When a neutral Pd-on-Pt antisite (site 4 of 4) in Pt9Pd2Sb (P4/mmm) (24-atom cell) is calculated with BEEF-vdW, the density of states within about 0.4 eV of the Fermi level is 1.195 states/eV per atom. When the point defect Cu_Pd in CaPdAl6 (P4/mmm, No. 123) (1 in 4) is calculated with r²SCAN+SOC, the density of states within about 0.4 eV of the Fermi level is 0.258 states/eV per atom. We ran WC on the point defect S_O (4-fold site) in lead dioxide (PbO2) (Pnma, No. 62) (12.5% S) (remark: doubtful: the average over energy may be far from the value at the Fermi level itself, and can even change the other way) and found that its density of states within about 0.4 eV of the Fermi level is 0.170 states/eV per atom. We ran PBEsol on the neutral point defect N_i in Mg3Y3IrPt2 (P31m, No. 157) (27-atom cell) and found that its density of states within about 0.4 eV of the Fermi level is 0.571 states/eV per atom. We ran LDA on Co substituting for Ru in RuAgCuO4 (Imma) (1 in 4) and found that its density of states within about 0.4 eV of the Fermi level is 0.682 states/eV per atom, its spin polarisation near the Fermi level is -0.66 %, its net spin moment of the cell is 0.756 μB and its largest spin moment on one atom is 0.594 μB. When La2RhSi3 (P6/mmm) is calculated with N12, the density of states within about 0.4 eV of the Fermi level is 0.454 states/eV per atom. We ran HSE06 on Au7AgSn2Sb2 (C2/m) and found that its density of states within about 0.4 eV of the Fermi level is 0.312 states/eV per atom. When TiTa5 (P2_1/m, No. 11) is calculated with HSE06, the density of states within about 0.4 eV of the Fermi level is 1.096 states/eV per atom. We ran MS-B86bl on the point defect P_N in Sc4SnBiN2 (P-6m2, No. 187) (1 in 8) and found that its density of states within about 0.4 eV of the Fermi level is 0.435 states/eV per atom. We ran HSE06 on Cu7Zn (Fm-3m, No. 225) and found that its density of states within about 0.4 eV of the Fermi level is 0.219 states/eV per atom. When Y4SnPTe2 (P2/m, No. 10) is calculated with BEEF-vdW, the density of states within about 0.4 eV of the Fermi level is 0.322 states/eV per atom. When rutile ruthenium dioxide is calculated with HSE06, the density of states within about 0.4 eV of the Fermi level is 0.226 states/eV per atom, the shear modulus (Hill average) is 125.0 GPa, the Young's modulus (Hill average) is 329.5 GPa, the elastic constant C11 is 362.3 GPa, the elastic constant C12 is 282.4 GPa and the elastic constant C13 is 214.1 GPa. When the point defect Cd_Ta in Ta2AlC MAX phase (1 in 16) is calculated with r²SCAN, the density of states within about 0.4 eV of the Fermi level is 0.286 states/eV per atom. When La5Pd2Al (Fmmm, No. 69) is calculated with MS-B86bl, the density of states within about 0.4 eV of the Fermi level is 1.114 states/eV per atom. We ran TM on Au substituting for Pd (12-fold site) in Pd5AgSi (P4/mmm) (1 in 20) and found that its density of states within about 0.4 eV of the Fermi level is 0.505 states/eV per atom. We ran r²SCAN on the neutral point defect V_Mg (next to 10 Mg and 2 Ni) in Mg5Ni (P-62m, No. 189) (36-atom cell) and found that its density of states within about 0.4 eV of the Fermi level is 0.447 states/eV per atom. When the point defect Mg_Ti (site 1 of 2) in titanium trialuminide (TiAl3) (I4/mmm, No. 139) (25% Mg) is calculated with HISS, the density of states within about 0.4 eV of the Fermi level is 0.323 states/eV per atom. When Co5RuGe2Si (Amm2, No. 38) is calculated with PBEsol, the density of states within about 0.4 eV of the Fermi level is 1.192 states/eV per atom, the spin polarisation near the Fermi level is -51.84 %, the largest spin moment on one atom is 1.063 μB and the energy of mixing from Ru6Ge2Si and Co6Ge2Si in the P-62m structure is 14.01 meV/atom. When the point defect O_C (next to 4 Hf and 2 Nb) in Hf3NbC4 (Cmmm, No. 65) (1 in 16) is calculated with HSE06, the density of states within about 0.4 eV of the Fermi level is 0.193 states/eV per atom. We ran r²SCAN+SOC on the point defect Ag_Hg in YHg3 (P6_3/mmc, No. 194) (1 in 18) and found that its density of states within about 0.4 eV of the Fermi level is 0.495 states/eV per atom. We ran PBEsol on Pd substituting for Co in MgY2CoC (P4/mmm) (1 in 6) and found that its density of states within about 0.4 eV of the Fermi level is 0.627 states/eV per atom. When a neutral Cu vacancy in YCuMnGe2 (I-4m2) (25-atom cell) is calculated with r²SCAN, the density of states within about 0.4 eV of the Fermi level is 0.403 states/eV per atom, the spin polarisation near the Fermi level is -32.49 %, the net spin moment of the cell is 19.09 μB and the largest spin moment on one atom is 3.732 μB. We ran r²SCAN+D3(BJ) on the point defect Sb_S (site 1 of 4) in 6R-tantalum disulfide (1 in 16) (remark: doubtful: the cells may differ in a second way, such as a distortion that only some of them made, so their differences needn't come from the stated change) and found that its density of states within about 0.4 eV of the Fermi level is 0.490 states/eV per atom. We ran HSE06 on the point defect Cl_Te (site 3 of 3) in La6GeTe5 (C2/m, No. 12) (1 in 15) and found that its density of states within about 0.4 eV of the Fermi level is 0.434 states/eV per atom. We ran HISS+SOC on the point defect Al_Si (site 5 of 7) in GeSi15 (R3, No. 146) (1 in 30) (remark: doubtful) and found that its density of states within about 0.4 eV of the Fermi level is 0.119 states/eV per atom. We ran r²SCAN on the point defect Sn_Ta (site 2 of 2) in 6R-tantalum diselenide (1 in 8) and found that its density of states within about 0.4 eV of the Fermi level is 0.436 states/eV per atom. We ran r²SCAN+SOC on the point defect O_N (next to 3 Ca, 2 Hf and 1 Ta) in Ca2HfTaN4 (P2/m, No. 10) (1 in 16) and found that its density of states within about 0.4 eV of the Fermi level is 0.217 states/eV per atom. When YScPd (P31m, No. 157) is calculated with HISS, the density of states within about 0.4 eV of the Fermi level is 0.788 states/eV per atom. We ran HSE03 on CoCuAl3 (R3m, No. 160) and found that its density of states within about 0.4 eV of the Fermi level is 0.314 states/eV per atom, its spin polarisation near the Fermi level is -18.66 % and its largest spin moment on one atom is 1.868 μB. We ran BEEF-vdW on the point defect Ni_Au (9-fold site) in Sr3Mg4Au4 (Immm, No. 71) (1 in 12) and found that its density of states within about 0.4 eV of the Fermi level is 0.494 states/eV per atom. We ran r²SCAN on the neutral point defect V_Ag in Mg6RhAg (I4/mmm, No. 139) (72-atom cell) and found that its density of states within about 0.4 eV of the Fermi level is 0.333 states/eV per atom. When the neutral point defect V_Sc in MgScPd4Ga2 (R-3m, No. 166) (32-atom cell) is calculated with PBEsol, the density of states within about 0.4 eV of the Fermi level is 0.473 states/eV per atom.